Simulation summary

When the reaction Al (adatom) + Sb (top layer) → Al (top layer) + Sb (adatom) (incorporation of an adatom) on clean Si(001)-2×1, with its top layer of Sb (2.36 nm² supercell) is calculated with HSE06-D3(BJ)//r²SCAN+rVV10 (remark: not checked against measurements), the incorporation energy (negative if favourable) is 0.13 eV.
We ran ωB97M-V//r²SCAN+rVV10 on the reaction Be (adatom) + Ga (top layer) → Be (top layer) + Ga (adatom) (incorporation of an adatom) on clean (10-10) surface of GaN (1.32 nm² surface cell) (remark: not checked against measurements) and found that its incorporation energy (negative if favorable) is -2.09 eV.
We ran rev-vdW-DF2//r²SCAN+rVV10 on the reaction Te (adatom) + Si (top layer) → Te (top layer) + Si (adatom) (incorporation of an adatom) on clean strained Si(001)-(2×1), ε∥ = −1.5% (2.29 nm² surface cell) (remark: not checked against measurements) and found that its incorporation energy (negative if favorable) is 0.25 eV.
We ran r²SCAN+rVV10 on the reaction Si (adatom) + As (top layer) → Si (top layer) + As (adatom) (incorporation of an adatom) on clean Si(001)-2×1 terminated by a monolayer of As (2.36 nm² surface cell) (remark: not checked against measurements) and found that its incorporation energy (negative if favorable) is -0.03 eV.
We ran HSE06-D3(BJ)//r²SCAN+rVV10 on the reaction Al (adatom) + Si (top layer) → Al (top layer) + Si (adatom) (incorporation of an adatom) on clean strained Si(001)-(2×1), ε∥ = −1.5% (2.29 nm² surface cell) (remark: not checked against measurements) and found that its incorporation energy (negative if favorable) is 0.04 eV.